First-principles data

According to GGA-PBEsol, Hf$_2$SiGeO$_8$ [I-4m2] has an ε$_s$ of 13.4.
At the GGA-PBEsol level, α-tellurium(IV) oxide ((110) in-plane biaxial strain of -3%) shows an ε$_s$ of 30.6. Measurements on unstrained TeO2 (P41212) find a static permittivity of 23.44 (single crystal).
According to r²SCAN, SrCaSn$_2$O$_6$ [Pmc2$_1$] has an ε$_s$ of 16.0.
According to GGA-PBEsol, Cs2AlCl5 [P4/mmm] has an ε$_s$ of 16.4.
At the GGA-PBEsol level, cesium bisulfide (CsHS) [P2$_1$/m] shows an ε$_s$ of 13.0.
According to GGA-PBEsol, KMgN$_3$O$_6$ [R3] has an ε$_s$ of 7.7.
According to GGA-PBEsol, CaBi$_2$ZrO$_6$ [R3] (at 4.5 GPa) has an ε$_s$ of 34.0.
According to r²SCAN, Ba2HFI2 [P-4m2] (+0.8% uniaxial strain along [110]) has an ε$_s$ of 9.4.
At the r²SCAN level, SnSiGe$_3$O$_9$ [C2] shows an ε$_s$ of 17.2.
According to r²SCAN, BaSrSi$_8$O$_{18}$ [P312] has an ε$_s$ of 8.5.
According to r²SCAN, Mg$_4$Zn$_2$Te$_3$S$_3$ [P1] has an ε$_s$ of 8.2.
At the r²SCAN level, CsKNb$_2$O$_6$ [R3m] shows an ε$_s$ of 16.5.
At the r2SCAN+D3(BJ) level, KRb3SeSO6 [P3m1] shows an ε$_s$ of 6.0.
According to r²SCAN, KZrAsO$_5$ [C2/c] has an ε$_s$ of 17.3.
At the GGA-PBEsol level, Mg$_2$Cd$_2$Se$_3$S [Pmm2] (remark: doubtful) shows an ε$_s$ of 29.2.
At the GGA-PBEsol level, ScPdAs [F-43m] (remark: doubtful) shows an ε$_s$ of 21.6.